DFT results

Formula	Case	Functional	Work function, φ [eV]	Shortest interfacial bond length to substrate C [Å]	Surface-layer spin moment per atom, magnitude, from Hirshfeld analysis [μB]	top-layer d-band centroid relative to the Fermi energy [eV]
pseudomorphic Zr on bare TiC(100)	2 monolayers	r²SCAN+rVV10	4.13	2.32	0.55	1.54